Calculated properties

formula; symmetry; system; theory; remark; result
Si4O5N2/Si(001); -; Si dangling bond (backed by three Si, a model of the Pb1 centre) with Sb in place of the Si near the interface, 1.1 Å from interface 2 on the Si side; r²SCAN; "one site in one model; shallow levels aren't counted"; charge state stable for all Fermi levels in the Si band gap 0.00 e
ZnSe (space group F-43m) doped with N to 1.4×10²¹ cm⁻³ (6.25% substitution of Se); -; neutral dopants arranged periodically, fixed undoped r2SCAN cell, without spin-orbit interaction; r²SCAN; not checked against measurements; "distance of the Fermi level below the top of the valence band when as many holes are added to the undoped host's rigid bands 0.225 eV; rigid-band DOS at EF of the host at the same p-type carrier concentration 9.5e+21 per eV per cm³"
subsurface interstitial N under the Rh(100) surface; -; the most weakly bound atom of an adsorbed layer of 5.2 N atoms/nm² (3 per cell), with the others left on the surface, most stable site 2.15 to 4.3 Å deep; rev-vdW-DF2; -; "maximum displacement of a substrate atom due to all N atoms in the supercell 0.26 Å; substrate deformation energy per supercell caused by all its N atoms 0.99 eV"
corundum (aluminium oxide); -; complex of a C-on-O substitution and a Zn-on-Al substitution, charge 0, spin 1/2, about C1 symmetry, nucleus: Zn with 4 O at 1.93 to 2.11 Å, part of the defect, 2.46 Å from the atom with the most spin; r2SCAN on HSE06 geometries; "this charge is never the stable one; the isotropic part lacks core polarization"; "⁶⁷Zn isotropic hyperfine interaction A_iso -2.54 MHz; axial hyperfine parameter b(⁶⁷Zn) (where A∥ = a + 2b) 3.80 MHz"
the aqueous cleavage of the Si-Si bond of SiH2F-SiH3 (a cluster model of silicon) by HF with H3O⁺; -; 3 further explicit waters, etchant at 1 mol/L, its parts already together, associative path; DLPNO-CCSD(T)/CBS//B3LYP-D4 plus ωB97M-V/SMD solvation; "this method missed its lab check; in ωB97M-V/SMD it lies below a neighboring minimum, so is no barrier from that side"; Gibbs free energy difference ΔG at 25 °C of transition state 1 (Si-F formation accompanied by H transfer) with respect to the sum of the isolated reactants 53.3 kJ mol⁻¹
dinickel silicide; Pnma; interstitial Ge; PBEsol on r2SCAN geometries; "not checked against measurements; it pushes an atom of Si off its site"; E_sol(Ge) vs. bulk Ge 4.07 eV
otherwise hydrogen-terminated Si(110) surface; -; reaction Si3H8(g) → SiH(SiH3)2* + H* (dissociative adsorption) at two top atoms that face each other across a trough (bare Si and bare Si), slab model with a 1.25 nm² lateral cell; r2SCAN+rVV10; the saddle may be that of another motion; "zero-point energy correction to the activation energy from the adsorbed state -0.03 eV; zero-point energy correction to the transition-state energy relative to the separated reactants -0.04 eV"
amorphous multicomponent oxide with In, Ga and Zn cations in a mole ratio of 2:1:3; -; 90 O atoms, defect-free, melt-quenched sample 3; r²SCAN; "not checked against measurements; a learned potential made the glass"; "average initial-state O 1s binding energy shift of the 5 atoms bonded to 3 In and 1 Zn, relative to the average over all O atoms -0.08 eV; average initial-state O 1s binding energy shift of the 3 atoms coordinated by 1 In, 1 Ga and 1 Zn relative to the overall O average -0.12 eV; average initial-state O 1s binding energy shift of the 7 atoms coordinated by 1 In, 1 Ga and 2 Zn relative to the overall O average 0.21 eV; average initial-state O 1s binding energy shift of the 5 atoms bonded to 1 In and 2 Zn, relative to the average over all O atoms -0.16 eV; average initial-state O 1s binding energy shift of the 10 atoms bonded to 1 In and 3 Zn, relative to the average over all O atoms -0.02 eV"
reaction ZrCl4* → ZrCl3* + Cl* on Al-terminated D023-ZrAl3(110); -; -; harmonic transition-state theory on rev-vdW-DF2; this method missed its lab check on barriers; "log₁₀ of the forward rate constant kf (s⁻¹) at 200 °C 3.2; log₁₀ of the forward rate constant kf (s⁻¹) at 300 °C 5.0; log₁₀ of the forward rate constant kf (s⁻¹) at 400 °C 6.2; log10 kb (s⁻¹ per site, unit coverages) at 300 °C 8.4; log10 of the reactive sticking probability at 300 °C 0.0"
TiO2 glass; -; reaction Ti-O + CH3OH → Ti-OCH3 + H-O of one molecule with one Ti-O bond, averaged over 3 representative bonds; r2SCAN on r2SCAN+rVV10 geometries; "the same calculation in r2SCAN+rVV10 missed its lab check on reaction energies; a learned potential made the glass; the search is unsure in glasses with a metal; at some sites the attacked bond doesn't fully break"; reaction energy relative to the gas-phase molecule and the pristine glass (negative = exothermic) 3.11 eV
bilayer of α-In2Se3-type Al2Te3 (fourfold side down) sliding from AbBcA BcCaB to AbBcA CaAbC stacking; -; bottom-up stacking notation, uppercase anions; r2SCAN+rVV10; "not checked against measurements; rough, as the gap is nearly or fully closed; a change to the β form may be easier than sliding"; "sliding barrier (out of AbBcA BcCaB stacking) 20.07 meV per unit cell; sliding barrier per area (out of AbBcA BcCaB stacking) 1.389 meV/Å²; sliding barrier (out of AbBcA CaAbC stacking) 15.63 meV per unit cell"
(110) face of bare tantalum; -; ordered monolayer of the carboxylic acid C8H8O2 (R-COOH → RCOO* + ½ H2, R = benzyl), molecules packed at 4.35 per nm², 2 to a cell; BEEF-vdW on rev-vdW-DF2 geometries; "not checked against measurements; a carboxylate has bent over, and binds through its carbon too"; average reaction energy per adsorbate (uncoated surface and gas as reference, negative = favourable) -2.98 eV